Calculated properties

Task: estimate the PET-OMat-S (machine-learned potential) result for zinc-blende AlP (space group F-43m) (-3% uniaxial strain along [110]).
Answer: minimum optical phonon frequency ω$_{min}$ at the Γ point (imaginary modes negative) 428.9 cm^-1

Task: estimate the PET-MAD-S 1.6 (machine-learned potential) result for Nb2CuAl (space group Pmmm) (+1% biaxial strain in the (001) plane).
Answer: minimum optical phonon frequency ω$_{min}$ at the Γ point (imaginary modes negative) 51.63 cm^-1